Compound	Case	Method	Remark	Standard deviation of per-atom Zn 1s binding-energy shifts in the initial-state approximation [eV]	Lowest initial-state Zn 1s core-level shift (CLS) with respect to the mean binding energy [eV]	Maximum ΔEB(Zn 1s) (initial-state, relative to the atoms' mean) [eV]
low-density non-crystalline InGaZnO4 (mass density 5.24 g/cm³)	24 Zn atoms, defect-free quenched configuration #4	r2SCAN	not checked against measurements; a learned potential made the glass	0.32	-0.42	0.79